First-principles data

Q: What does PBE give for a sheet of Sn3S3Te2Se?
A: The formation energy per atom is -0.21 eV per atom.

Task: estimate the rev-vdW-DF2 result for the (001) surface of LaNbO4 (I41/a) (11.7 Å film).
Answer: valence band maximum below the vacuum level 7.02 eV

Task: estimate the PET-OMat-S (machine-learned potential) result for HfMoWTiO8 (Pmmm) (remark: doubtful: it relaxed to a cell whose proportions differ from the given one's by over 8%).
Answer: average volume per atom 12.0 Å^3/atom

Task: estimate the GFN1-xTB (tight binding) result for SnSi$_4$Ge$_2$C$_3$ (Imm2).
Answer: average volume per atom 15.6 Å^3/atom